crystal  space group  case  functional  long-wave refractive index by independent particles  long-wave birefringence by independent particles
orthorhombic V$_{2}$SrO$_{5}$  Pmmn, No. 59  gap: HSE06, wavelength: 319, thickness: 500  r2SCAN+U with independent particles and HSE06's gap, at long wavelengths  1.98  0.142